Computed values

formula, symmetry, system, functional, lattice constant a [Å], lattice constant b [Å], lattice constant c [Å], density [g/cm³], mean distance to the nearest neighbour [Å], shortest distance from Na to its first shell of neighbours [Å]
orthorhombic ordered Rb0.5Na0.5LiO, Pmn21, uniaxial strain ε = +1.2% along [001], PBEsol, 3.437, 6.096, 9.083, 2.693, 2.101, 2.252